Calculated properties

La2OC2N4 (C2/c); r²SCAN; heat of formation -1.47 eV atom⁻¹